Formula, Space group, Case, Method, Remark, Work function [eV], experimental value
Ag(0001), R-3m, 21.3 Å slab, r2SCAN, doubtful, 4.47, Ag (Fm-3m): work function 4.7 eV (clean surface)
HfSeTe, -, "Bi substituting for Te in a sheet, 1 in 12", RPBE, -, 4.57, -